With r2SCAN, we obtain for a random substitutional alloy of Ti2Al0.5Ga0.5C (P6_3/mmc) an average Ti–Al bond length of 2.86 Å, an average Ti–Ga bond length of 2.85 Å, a mean nearest-neighbour Al–Al distance of 3.04 Å, an average Al–Ga bond length of 3.06 Å and a mean nearest-neighbour Ga–Ga distance of 3.10 Å.
With r2SCAN, we obtain for a random substitutional alloy of Cr3Ge0.75Ir0.25 (Pm-3n) an average Cr–Ge bond length of 2.64 Å and an average Cr–Ir bond length of 2.65 Å.
Calculations on a random substitutional alloy of PdSn0.25Si0.75 (Pnma) with r2SCAN yield an average Pd–Si bond length of 2.53 Å, an average Pd–Sn bond length of 2.70 Å, a mean nearest-neighbour Si–Si distance of 2.89 Å, an average Si–Sn bond length of 2.98 Å and a mean nearest-neighbour Sn–Sn distance of 3.02 Å.
Calculations on a random substitutional alloy of Nb2.25Zr0.75Zn3N (Fd-3m) with r2SCAN yield an average Zr–N bond length of 2.23 Å and an average Nb–N bond length of 2.17 Å.
With r2SCAN+U, we obtain for a random substitutional alloy of Ca0.125Sr0.875V3O7 (Pnma) an average Sr–O bond length of 2.56 Å and an average Ca–O bond length of 2.46 Å.
Calculations on a random substitutional alloy of GaSe0.25Te0.75 (P6_3/mmc) with r2SCAN+rVV10 yield an average Ga–Te bond length of 2.66 Å and an average Ga–Se bond length of 2.49 Å.
Calculations on a random substitutional alloy of Sr0.892Ba0.108O (Fm-3m) with r2SCAN yield an average Ba–O bond length of 2.68 Å and an average Sr–O bond length of 2.59 Å.
With r2SCAN, we obtain for a random substitutional alloy of MoRh0.267Ir0.733 (Pmma) an average Mo–Ir bond length of 2.74 Å, an average Mo–Rh bond length of 2.74 Å, a mean nearest-neighbour Ir–Ir distance of 2.77 Å, an average Ir–Rh bond length of 2.76 Å and a mean nearest-neighbour Rh–Rh distance of 2.76 Å.
With r2SCAN+rVV10, we obtain for a random substitutional alloy of Cu2HgSnTe2.5S1.5 (I-42m) an average Cu–Te bond length of 2.58 Å, an average Cu–S bond length of 2.30 Å, an average Hg–Te bond length of 2.80 Å, an average Hg–S bond length of 2.63 Å, an average Sn–Te bond length of 2.77 Å and an average Sn–S bond length of 2.49 Å.
Calculations on a random substitutional alloy of Cu0.062Ni0.938O (Fm-3m) with r2SCAN+U yield an average Ni–O bond length of 2.09 Å and an average Cu–O bond length of 2.11 Å.
Calculations on a random alloy of SnO1.958Te0.042 (P42/mnm) with r2SCAN yield an average Sn–O bond length of 2.08 Å and an average Sn–Te bond length of 2.57 Å.
Calculations on a random alloy of CaMo0.5Se0.5O4 (I41/a) with r2SCAN yield an average Mo–O bond length of 1.77 Å and an average Se–O bond length of 1.65 Å.